compound & space group & functional & result \\
\hline
Zr4VIrGa2 & #139 & r²SCAN & ρ_calc 8.485 g cm⁻³; average nearest-neighbour interatomic distance 2.845 Å; a 4.726 Å; length of lattice vector c 13.10 Å; average distance from Zr to its 14 nearest neighbors 3.066 Å; average distance from V to its 14 nearest neighbors 3.033 Å \\
LaInZnTeSe2 & #6 & HSE06 & ρ_calc 5.107 g cm⁻³; average nearest-neighbour interatomic distance 2.813 Å; a 9.381 Å; b-axis length 4.328 Å; length of lattice vector c 9.976 Å; cell angle beta (conventional cell) 103.9 deg \\
Zr2NbSi2 & P4/mbm & r²SCAN & ρ_calc 6.206 g cm⁻³; average nearest-neighbour interatomic distance 2.593 Å; a 6.881 Å; length of lattice vector c 3.747 Å; average distance from Nb to its 4 nearest neighbors 2.723 Å \\
Cs2NaLaBr4Cl2 & #139 & PBEsol & ρ_calc 3.775 g cm⁻³; average nearest-neighbour interatomic distance 3.021 Å; a 8.151 Å; length of lattice vector c 10.84 Å; average distance from Cl to its 2 nearest neighbors 2.709 Å; average distance from Br to its 2 nearest neighbors 2.882 Å \\